crystal & symmetry & system & method & result \\
\hline
ordered Mg0.5Cd0.5Te & #115 & - & PBEsol & frequency of the lowest Γ-point optical mode (negative values denote imaginary frequencies) 42.62 1/cm; Tr(κL)/3 at room temperature 4.894 W/m·K; basal-plane (⊥ c) lattice thermal conductivity at room temperature 5.021 W/m·K; lattice thermal conductivity parallel to c (300 K) 4.641 W/m·K; Tr(κL)/3 at room temperature with zero isotopic mass variance 4.985 W/m·K \\
zirconium chloride & #121 & - & vdW-DF-cx & frequency of the lowest Γ-point optical mode (negative values denote imaginary frequencies) 60.25 1/cm \\
HgCd4STe4 & #160 & (0001)-plane biaxial strain: -0.8% & Stillinger-Weber (force field) & frequency of the lowest Γ-point optical mode (negative values denote imaginary frequencies) 28.96 1/cm \\
ordered AlP0.5Sb0.5 & #156 & -3% strain applied along the [11-20] axis & PBEsol & frequency of the lowest Γ-point optical mode (negative values denote imaginary frequencies) 61.06 1/cm; Tr(κL)/3 at room temperature 24.73 W/m·K; basal-plane (⊥ c) lattice thermal conductivity at room temperature 27.87 W/m·K; lattice thermal conductivity parallel to c (300 K) 18.45 W/m·K; Tr(κL)/3 at room temperature with zero isotopic mass variance 25.07 W/m·K \\
Rb2CdF2Cl2 & #139 & under an applied pressure of 3 GPa & PBEsol & frequency of the lowest Γ-point optical mode (negative values denote imaginary frequencies) 55.83 1/cm; mean electronic dielectric constant ε∞ 2.807; mean long-wavelength refractive index 1.675; signed birefringence (nε − nω) 0.064 \\
KLaIn2I6 & #146 & - & r2SCAN & frequency of the lowest Γ-point optical mode (negative values denote imaginary frequencies) 24.42 1/cm; mean electronic dielectric constant ε∞ 4.015; mean long-wavelength refractive index 2.004 \\
chalcopyrite magnesium germanium diphosphide & - & (100)-plane biaxial strain: -2% & HISS+SOC & frequency of the lowest Γ-point optical mode (negative values denote imaginary frequencies) 118.9 1/cm \\
Pb3SnTi2O9 & #99 & - & MACE-MPA-0 (machine-learned potential) & frequency of the lowest Γ-point optical mode (negative values denote imaginary frequencies) 25.92 1/cm \\